According to LAK ΔSCF on r2SCAN geometries, an In atom (with a share of the trapped electrons; neighbours O at 2.12, 2.35 and 2.44 Å; nearest metal Zn at 2.85 Å; 2.89 Å from the defect) at interstitial H (charge -1; as a hydroxyl; nearest metals Zn at 2.3 Å, Zn at 2.5 Å, Zn at 2.6 Å, In at 2.9 Å and Zn at 2.9 Å) in amorphous In-Ga-Zn oxide (In:Ga:Zn = 1:1:2) (remark: not checked against measurements; a learned potential made the glass; it may ionize in a larger cell; metals trap two of the electrons, and in HSE06 such forms are almost never as stable as charge +1; includes a lasting rearrangement of the glass; without the cell's charged background, about 0.2 eV higher per unit of positive charge) has a core-level In 3d binding-energy shift (relative to its element's mean in the defect-free film) of -0.60 eV. According to HSE06 + transition-state theory with a kT/h prefactor, a regular Si-Si bond near the SiO2/Si0.5Ge0.5(001) interface with Si0.5Ge0.5 strained to Si (1.6 Å into the Si0.5Ge0.5 from interface 1, total charge 0, reaction: Si-Si + H2 → Si-H + H-Si) (remark: one path at one site in one model; the reactants have a lower arrangement; not checked against measurements) has a log10 of the zero-point-corrected forward rate per second (at 125 °C) of -7.6 and a log10 of the zero-point-corrected forward rate per second (at 400 °C) of 1.0. At the ωB97X-D3(BJ) level, gaseous GaMe(NHMe) (name: methyl(methylamido)gallium) shows a zero-point energy of 2.438 eV. According to r2SCAN+rVV10, polar orthorhombic (Pca21) HfO2 (clamped to the polar phase's (001) plane at -1% biaxial strain, in its own lowest orientation) (remark: not checked against measurements) has a theoretical band gap of 4.99 eV. At the r2SCAN on r2SCAN+rVV10 geometries level, a C atom (bonded to 2 H, C and N; one of 2 alike) of intact adsorbed trimethyl(pyrrolidino)silane on amorphous Al2O3 with 7.2 OH per nm² (coverage 0.90 per nm²) (remark: one small patch, and a learned potential made the glass; the surface is metastable, as it has a lower form; a bond of the surface opens) shows a Bader charge of C (ground state) of 0.22 e, a Bader charge of C (with the core hole, counting its charge) of -0.82 e and an adsorbate's gain of Bader electrons with the core hole (which overstates the charge transfer) of 0.09. According to r2SCAN, a Ga atom (neighbours O at 1.86, 1.95, 2.04 and 2.20 Å; nearest metal In at 2.90 Å; 1.87 Å from the defect) with the most spin in its sphere at an O vacancy holding one H (charge 0; as H on metal; the missing O was bonded to 2 In and 1 Ga; nearest metals In at 1.8 Å, Ga at 1.9 Å, In at 2.4 Å, Ga at 3.2 Å and Ga at 3.3 Å) in amorphous indium gallium oxide with an atomic In:Ga ratio of 1:2 (remark: a learned potential made the glass; it may ionize in a larger cell; this form is never the stable one in HSE06) has a net s spin on the atom (in its PAW sphere) of 0.130 electrons, a net p spin on the atom (in its PAW sphere) of 0.084 electrons and a net d spin on the atom (in its PAW sphere) of 0.003 electrons. According to r2SCAN, the 10 O atoms (those within 4 Å of the defect) at an O vacancy holding one H (charge -1; as H on metal; the missing O was bonded to 2 Ga and 1 Zn; nearest metals Ga at 2.0 Å, Ga at 2.2 Å, In at 2.6 Å, Zn at 2.6 Å and Ga at 3.3 Å) in amorphous InGaZnO4 of low density (5.24 g/cm³) (remark: not checked against measurements; a learned potential made the glass; it may ionize in a larger cell; metals trap two of the electrons, and in HSE06 such forms are almost never as stable as charge +1; without the cell's charged background, about 0.2 eV higher per unit of positive charge) has a mean initial-state O 1s binding-energy shift (relative to the same atoms without the defect) of -0.12 eV. At the r2SCAN level, cleavage along the (01-12) plane of Ru in P6_3/mmc (split where the atomic layer spacing is 0.53 Å) shows a rigid separation energy (at a rigid opening of 1.05 Å) of 3.673 J/m², a rigid separation energy (at a rigid opening of 1.4 Å) of 4.707 J/m², a rigid separation energy (at a rigid opening of 1.9 Å) of 5.714 J/m², a rigid separation energy (at a rigid opening of 2.6 Å) of 6.466 J/m², a rigid separation energy (at a rigid opening of 3.6 Å) of 6.873 J/m² and a rigid separation energy (rigidly separated, far apart) of 7.024 J/m². At the r2SCAN on HSE06 geometries level, Y on Si's site in diamond cubic Si in Fd-3m (charge 0, spin 1/2, about C1 symmetry, nucleus: Si with 4 Si at 2.35 to 2.36 Å, 5.33 Å from the atom with the most spin) (remark: sensitive to the k-mesh; the isotropic part lacks core polarization) shows an isotropic ²⁹Si hyperfine coupling a of -28.6 MHz and an axial ²⁹Si hyperfine coupling b (A∥ = a + 2b) of -3.22 MHz. According to LC-ωPBE-D3(BJ)/SMD//B3LYP-D4 with no outer waters, the binding of the C2H3O2⁻ anion to [Ba(H2O)9]²⁺ yielding [Ba(C2H3O2)(H2O)7]⁺ + 2 H2O in water (ligand, in any protonation state: acetate) (remark: the same calculation in ωB97M-V/SMD missed its lab check; the method's mean absolute error on like measurements is 8.8 log units) has a log10 of the binding constant at 25 °C of 3.4. At the ωB97M-V//r2SCAN+rVV10 level, the reaction Co(py)* + 2 Cl* → CoCl2(py)(g) (py = pyridine) at the added Co atom (originally bonded to 4 Cl) on CoCl2(10-14) with one added CoCl2 unit (in-plane supercell area: 1.49 nm2) (remark: not checked against measurements) shows a desorption energy of the etch product of 2.20 eV. At the ωB97M-V//ωB97X-D3(BJ) level, the gas-phase dissociation MeOCH2CH2OMe⁺ → CH3OCH2CH2O + CH3⁺ (parent molecule: 1,2-dimethoxyethane) (remark: not checked against measurements) shows a dissociation energy at 0 K of 4.32 eV. At the r2SCAN-D4//ωB97X-D3(BJ) level, gaseous HfCl(NH2) (name: amidochlorohafnium) (remark: the spin-orbit correction may lower a closed shell slightly too much) shows an electronic energy of the triplet relative to the singlet of 0.28 eV. At the r2SCAN+rVV10 level, a SrTiO3/BaTiO3 superlattice (perovskite structure, (110) orientation) (3 and 1 cation planes in turn, stress-free, space group Pm, pseudocubic axes a ≤ b) (remark: not checked against measurements; functionals disagree on how polar it is; omits the quantum motion that keeps real SrTiO3 non-polar) shows a mean polar displacement of Ti along a of 0.066 Å, a mean polar displacement of Ti along b of 0.066 Å and a mean polar displacement of Ti along c of 0.037 Å. At the r2SCAN+rVV10 level, a polar o-phase (Pca21) ZrO2 (101) film with 10 layers of metal ions and vacuum on both sides (polar c axis, bare surfaces, positive and negative faces defined by the polarization before relaxation) (remark: not checked against measurements; the film left that phase as it relaxed, and what it became depends on the search) shows an effective coordination number in cation layer 1 (counted from the polarization's positive face) of 5.2, an effective coordination number in cation layer 2 (counted from the polarization's positive face) of 6.6, an effective coordination number in cation layer 3 (counted from the polarization's positive face) of 6.8, an effective coordination number in cation layer 4 (counted from the polarization's positive face) of 6.8, an effective coordination number in cation layer 5 (counted from the polarization's positive face) of 6.8 and an effective coordination number in cation layer 6 (counted from the polarization's positive face) of 6.8. At the optB88-vdW//r2SCAN+rVV10 level, the reaction PH2(tBu) → PH(tBu)* + H* (PH2(tBu) = (tert-butyl)phosphine) on buckled-dimer p(2×2) phase of the clean Si0.5Ge0.5 (100) face (1.22 nm² periodic slab model) (remark: not checked against measurements; one random arrangement of the alloy) shows a reaction energy (from the separated reactants to the adsorbed products) of -1.74 eV. At the transition-state theory on ωB97M-V//r2SCAN+rVV10 level, dichlorobis(cyclopentadienyl)hafnium adsorbed on a full inhibitor layer of (dimethylamino)trimethylsilane (bound by SiMe3(NMe2) + H* → SiC3H9* + C2H7N; 2.8 per nm²), less one molecule per cell, on amorphous SiO2 with 4.1 OH per nm² (1.45 nm² cell, gas at 10 Pa) (remark: not checked against measurements; one patch of a glass that a learned potential made; the slab has a lower form; with estimated vibrations) shows a log10 of the equilibrium fractional coverage by the intact molecule, ignoring reactions (250 °C) of -5.2. According to r2SCAN, an O atom (bonded to 3 Ga; 2.85 Å from the defect) at an O vacancy (charge +2; the missing O was bonded to 3 Ga; nearest metals Ga at 2.0 Å, Ga at 2.1 Å, Ga at 2.7 Å, Ga at 3.0 Å and Ga at 3.0 Å) in Ga2O3 in the amorphous phase (remark: not checked against measurements; a learned potential made the glass; without the cell's charged background, about 0.2 eV higher per unit of positive charge; with the core hole its sign may differ) has an initial-state O 1s binding-energy shift (relative to its element's mean in the defect-free film) of -0.35 eV and an initial-state O 1s binding-energy shift (relative to the same atom without the defect) of -0.33 eV. According to a mean-field microkinetic model on optB88-vdW//rev-vdW-DF2 (worse than guessing on published processes), thermal ALD of WSi2 on Si-terminated tetragonal WSi2(112) from WOCl4, then SiH3CH3 (doses: 10 Pa for 2 s then 100 Pa for 10 s, with 5 s purges) (remark: this model missed its lab check; some by-products' volatility is assumed; saturation is unsure, as dense layers rebuild the surface; no growth of WSi2, with solid SiO2 favoured; that may be false, as this functional puts deposition too far uphill) has a net Si growth per cycle (100 °C) of 0.00 atoms/nm², a net W growth per cycle (100 °C) of 0.00 atoms/nm², a net Si growth per cycle (400 °C) of 0.00 atoms/nm² and a net W growth per cycle (400 °C) of 0.00 atoms/nm². According to HSE06 (relaxed in HSE06), the fluorine-on-oxygen substitutional defect in amorphous indium-gallium-zinc oxide (In:Ga:Zn molar ratio of 4:1:1) (Fermi energy set to the CBM, with respect to ½F2 and ½O2) (remark: a learned potential made the glass; not checked against measurements; the sites that gave a value needn't be typical; some sites trap no further electrons; some of its traps are shallow in r2SCAN, and may ionise in a larger cell) has a standard deviation over sites of the formation energy (charge -1) of 0.74 eV. At the LAK on r2SCAN geometries level, an In atom (bonded to 6 O at 2.11 to 2.33 Å) in amorphous oxide with a metal composition of In:Ga:Zn = 3:1:2 (defect-free, melt-quenched sample 7) (remark: such values missed their lab check, which had only other elements; a learned potential made the glass) shows a quadrupole coupling C_Q of ¹¹⁵In of -65 MHz. According to transition-state theory on r2SCAN-D4//PBE0-D3(BJ), the gas-phase reaction Mo(OiPr)5 → MoH(OiPr)4 + Me2CO (remark: not checked against measurements; the saddle lies below the separated products) has a log10 of the high-pressure rate constant in s⁻¹ (200 °C) of -3.6, a log10 of the high-pressure rate constant in s⁻¹ (300 °C) of -0.6 and a log10 of the high-pressure rate constant in s⁻¹ (400 °C) of 1.4. According to LAK on r2SCAN geometries, Ge (Fd-3m) with Tl on 3.12% of the Ge sites (1.4×10²¹ cm⁻³) (periodic array of neutral dopants, at the undoped r2SCAN lattice, no spin-orbit coupling, conduction band edge taken at L) (remark: not checked against measurements) has a Fermi level below the valence band edge of 0.447 eV and a Fermi level below the conduction band edge of 1.000 eV. According to r2SCAN+rVV10, the etch reaction LaCl3(s) + 3 H2(g) → LaH3(g) + 3 HCl(g) of bulk solid LaCl3 in P63/m has an overall reaction energy per atom removed of 11.02 eV.